Task: estimate the DD-r²SCANH with spin-orbit coupling result for KAg2PS4 (space group I-42m).
Answer: energy by which the lowest direct gap exceeds the band gap with the DD-r2SCANH functional 0.32 eV

Task: estimate the r²SCAN+rVV10 result for a (100) slab of cubic perovskite SZO (remark: about 1.3 eV more on a face of like energy; the crystal distorts in a learned potential).
Answer: semi-local DFT electron affinity (EA) 1.00 eV and IE (semilocal DFT) 4.90 eV

Task: estimate the r2SCAN meta-GGA result for Al2TiSi (space group I4/mmm).
Answer: atomic volume 14.8 Å³/atom

Q: What does r2SCAN meta-GGA give for a (01-18) slab of Hf3YN4 (space group R-3m) (remark: on (01−18), next to Hf)?
A: The r2SCAN activation energy for H2 dissociation from the gas phase is 0.224 eV, the r2SCAN H2* dissociation barrier is 0.33 eV, the ETS(H2 dissociation, r²SCAN) is 0.22 eV and the r2SCAN energy of H2 fragments coadsorbed on neighboring sites is -1.16 eV.

Task: estimate the r2SCAN meta-GGA result for the (111) surface of Zr2AuSb3 (space group P-4m2).
Answer: vacuum work function 4.45 eV

Task: estimate the r²SCAN+rVV10 result for SrCa4O5 (space group R-3m).
Answer: E_f -3.21 eV atom⁻¹

Q: What does r²SCAN+rVV10 give for Ag2MgSr (space group Pnma)?
A: The net magnetization is 0.00 μ_B/atom.

Q: What does HSE06+D3 give for YW7S16 (space group R3m)?
A: The ρ is 7.49 g/cm3 and the formation energy ΔEcp relative to the most competing phases is 209 meV/atom.

Task: estimate the r2SCAN meta-GGA result for a (011) slab of Co2Lu3Si3 (space group Cmcm).
Answer: vacuum work function 3.21 eV

Task: estimate the RPBE result for the (110) surface of CuAl2-type Ta2Ni (space group I4/mcm).
Answer: E_ads(O) from RPBE -2.43 eV, RPBE adsorption energy of OOH 1.90 eV and difference in adsorption energy (O minus OOH) calculated with the RPBE functional -4.33 eV

Q: What does r2SCAN meta-GGA give for a (001) slab of LaCaGe2 (space group Amm2) (remark: on the La side of (001), next to Ge and La)?
A: The r2SCAN activation energy for N2 dissociation from the gas phase is 0.65 eV, the r2SCAN N2* dissociation barrier is 1.55 eV and the ETS(N2 dissociation, r²SCAN) is 0.649 eV.

Q: What does r²SCAN+rVV10 give for a (311) slab of zinc-blende SnGe?
A: The surface energy per unit area is 1.10 J/m^2.